Computed values

Q: What does transition-state theory on r2SCAN+rVV10 give for the etch step (*Ge)(*GeH)2Ge• + CH3Cl(g) → (*Ge)(*GeH)2GeCl + CH3(g) (the dangling bond taking Cl from CH3Cl) on Ge(110), with one H on each top Ge atom (1.36 nm² cell) (remark: this method missed its lab check on barriers; semilocal DFT tends to lower or remove radicals' barriers)?
A: The log10 of the rate of crossing the barrier in s⁻¹ (from the gas at 1 Torr, per free site, 25 °C) is 0.7, the log10 of the rate of crossing the barrier in s⁻¹ (from the gas at 1 Torr, per free site, 250 °C) is 2.0, the log10 of the rate of crossing the barrier in s⁻¹ (from the gas at 1 Torr, per free site, 600 °C) is 3.0, the log10 of the rate constant of crossing the barrier in s⁻¹ (from the adsorbed state, 25 °C) is 6.8 and the log10 of the rate constant of crossing the barrier in s⁻¹ (from the adsorbed state, 250 °C) is 9.2.

Q: What does transition-state theory on RPBE//r2SCAN+rVV10 give for the reaction O-SbCl2* + H2S → O-SbCl(SH)* + HCl (co-reactant's ligand exchange; following O-H* + SbCl3 → O-SbCl2* + HCl; the grafted Sb is bonded to one O of the surface) on α-cristobalite SiO2(101) with 4.9 single silanols per nm² (1.63 nm² cell) (remark: r2SCAN+rVV10 missed its lab check on barriers; a higher saddle may lie on the way)?
A: The log10 of the rate of crossing the barrier in s⁻¹ (from the gas at 1 Torr, per free site, 100 °C) is -8.0, the log10 of the rate of crossing the barrier in s⁻¹ (from the gas at 1 Torr, per free site, 200 °C) is -6.0, the log10 of the rate of crossing the barrier in s⁻¹ (from the gas at 1 Torr, per free site, 300 °C) is -4.7 and the log10 of the rate of crossing the barrier in s⁻¹ (from the gas at 1 Torr, per free site, 400 °C) is -3.7.

Q: What does transition-state theory on r2SCAN+rVV10 give for the etch step H2O2(g) → H2O (near the surface, with no covalent bond to it) + O (on a further C and a further H), with the surface's C-H parted (the first reaction of H2O2 near the C-C dimer bond of (*C)2(*CH)CH) on diamond(100)-(2×1), with one H on each dimer atom (1.01 nm² cell) (remark: this method missed its lab check on barriers; another bond may react more easily)?
A: The log10 of the rate of crossing the barrier in s⁻¹ (from the gas at 1 Torr, per free site, 25 °C) is -14.9, the log10 of the rate of crossing the barrier in s⁻¹ (from the gas at 1 Torr, per free site, 250 °C) is -7.0, the log10 of the rate of crossing the barrier in s⁻¹ (from the gas at 1 Torr, per free site, 600 °C) is -2.6, the log10 of the rate constant of crossing the barrier in s⁻¹ (from the adsorbed state, 25 °C) is -8.2 and the log10 of the rate constant of crossing the barrier in s⁻¹ (from the adsorbed state, 250 °C) is 0.7.

Task: estimate the transition-state theory on r2SCAN+rVV10 result for the reaction SiH3Cl(g) → SiH2Cl* + H* (dissociative adsorption) at neighbouring atoms of two dimers in one row (bare Si and bare Si) on otherwise H-covered Si(001)-2×1 (2.36 nm² cell) (remark: this method missed its lab check on barriers; a barrierless path may exist).
Answer: log10 of the rate of crossing the barrier in s⁻¹ (from the gas at 1 Torr, per free site, 400 °C) 4.2, log10 of the rate of crossing the barrier in s⁻¹ (from the gas at 1 Torr, per free site, 600 °C) 3.9, log10 of the rate of crossing the barrier in s⁻¹ (from the gas at 1 Torr, per free site, 800 °C) 3.7 and log10 of the rate of crossing the barrier in s⁻¹ (from the gas at 1 Torr, per free site, 1000 °C) 3.7

Task: estimate the transition-state theory on RPBE//r2SCAN+rVV10 result for the reaction AsH3(g) → AsH2* + H* (dissociative adsorption) at the two atoms of one dimer (bare As and bare As) on bare AlAs(001)-c(4×4)β (middle dimer of its block, 1.28 nm² cell) (remark: r2SCAN+rVV10 missed its lab check on barriers).
Answer: log10 of the rate of crossing the barrier in s⁻¹ (from the gas at 1 Torr, per free site, 400 °C) -9.8, log10 of the rate of crossing the barrier in s⁻¹ (from the gas at 1 Torr, per free site, 550 °C) -7.3 and log10 of the rate of crossing the barrier in s⁻¹ (from the gas at 1 Torr, per free site, 700 °C) -5.5

Q: What does transition-state theory on HSE06-D3(BJ)//r2SCAN+rVV10 give for the ligand transfer F* + HI → I* + HF, which hands I to a top Hf atom (originally bonded to 6 F) on HfF4 surface with (100) orientation (periodic surface cell, 1.52 nm² in area) (remark: r2SCAN+rVV10 missed its lab check on barriers; a lower path may exist; the products lie above the transition state)?
A: The log10 of the rate of crossing the barrier in s⁻¹ (from the gas at 1 Torr, per free site, 150 °C) is 0.7, the log10 of the rate of crossing the barrier in s⁻¹ (from the gas at 1 Torr, per free site, 250 °C) is 1.0, the log10 of the rate of crossing the barrier in s⁻¹ (from the gas at 1 Torr, per free site, 350 °C) is 1.2, the log10 of the rate constant of crossing the barrier in s⁻¹ (from the adsorbed state, 150 °C) is 4.4, the log10 of the rate constant of crossing the barrier in s⁻¹ (from the adsorbed state, 250 °C) is 5.9 and the log10 of the rate constant of crossing the barrier in s⁻¹ (from the adsorbed state, 350 °C) is 6.9.

Q: What does transition-state theory on HSE06-D3(BJ)//r2SCAN+rVV10 with a CCSD(T) cluster correction give for the etch step (*N)2(*NH)Si(SH) + HCl(g) → (*N)2(*NH)SiCl + H2S(g) (HCl replacing SH) on (0001) surface of β-Si3N4 terminated by NH2 (6.0 nm⁻²) and NH (6.0 nm⁻²) (simulation box with 1.50 nm² in-plane area) (remark: r2SCAN+rVV10 missed its lab check on barriers; a higher saddle may lie on the way; a lower path may exist; the saddle may be that of another motion)?
A: The log10 of the rate of crossing the barrier in s⁻¹ (from the gas at 1 Torr, per free site, 250 °C) is -12.2 and the log10 of the rate of crossing the barrier in s⁻¹ (from the gas at 1 Torr, per free site, 600 °C) is -5.8.

Q: What does transition-state theory on HSE06-D3(BJ)//r2SCAN+rVV10 with a ωB97M-V cluster correction give for the etch step (*C)3Si• + NF3(g) → (*C)3SiF + NF2(g) (the dangling bond taking F from NF3) on hydrogen-terminated 4H-SiC(0001) with one Si-H bond per top-layer Si atom (simulation box with 0.98 nm² in-plane area) (remark: r2SCAN+rVV10 missed its lab check on barriers; on the hexagonally stacked one of this polytype's two terraces; semilocal DFT tends to lower or remove radicals' barriers)?
A: The log10 of the rate of crossing the barrier in s⁻¹ (from the gas at 1 Torr, per free site, 25 °C) is -0.6, the log10 of the rate of crossing the barrier in s⁻¹ (from the gas at 1 Torr, per free site, 250 °C) is 0.9, the log10 of the rate of crossing the barrier in s⁻¹ (from the gas at 1 Torr, per free site, 600 °C) is 1.9 and the log10 of the rate constant of crossing the barrier in s⁻¹ (from the adsorbed state, 25 °C) is 8.1.